Computed values

TaB2/AlAs (110) interface by DFT-r2SCAN -> energy per unit interface area 1.43 J m⁻²
V3B2/c-BN (001) interface by DFT-r2SCAN -> energy per unit interface area 3.99 J m⁻²
PdAs2/c-BN (110) interface by DFT-r2SCAN -> energy per unit interface area 3.90 J m⁻²
ZrC/InP (100) interface by DFT-r2SCAN -> energy per unit interface area 0.12 J m⁻²
PtBi/ZnTe (001) interface by DFT-r2SCAN -> energy per unit interface area 0.60 J m⁻²
Ti3Cu4 on AlAs(001) by DFT-r2SCAN -> energy per unit interface area 0.17 J m⁻²
TaIr on InAlP2(001) by DFT-r2SCAN -> energy per unit interface area 0.86 J m⁻²
YRh5/GaAs (110) interface by DFT-r2SCAN -> energy per unit interface area -0.53 J m⁻²
SrSi/N-terminated diamond (100) interface by DFT-r2SCAN -> energy per unit interface area 2.21 J m⁻²
PtSb on 4H-SiC(0001) by DFT-r2SCAN -> energy per unit interface area 0.88 J m⁻²
FeB4/GaN (0001) interface by DFT-r2SCAN -> energy per unit interface area 1.85 J m⁻²
YRh2 on 6H-SiC(000-1) by DFT-r2SCAN -> energy per unit interface area 1.03 J m⁻²
MoSi2/Si (100) interface, with Sc segregated at the interface by DFT-r2SCAN -> energy per unit interface area 1.40 J m⁻²
VGe2/ZnTe (001) interface by DFT-r2SCAN -> energy per unit interface area 0.97 J m⁻²
PdGa5/O-terminated diamond (111) interface by DFT-r2SCAN -> energy per unit interface area -3.86 J m⁻²
VSi2/Si (100) interface, with Zn segregated at the interface by DFT-r2SCAN -> energy per unit interface area 1.69 J m⁻²